elpasolite Cs2KLuF6; DFT-HSE06; calculated electronic band gap: 8.5 eV
Mo3 Re1 (space group Fm-3m, No. 225); derived from r²SCAN and from Eliashberg theory (on PBEsol's linear response); thermodynamic critical magnetic field at 0 K: 224 mT
Lu4 Os1 Ru1 (space group P4/mmm, No. 123); DFT-r2SCAN; theoretical density: 11.95 g/cm3; atomisation energy per atom: 5.68 eV atom⁻¹; electronic DOS g(EF): 0.378 per eV per atom
Rb2K2CdP2 (space group R-3m); r²SCAN+rVV10, harmonic; RMS displacement of K along one axis at 298 K (r2SCAN+rVV10): 0.176 Å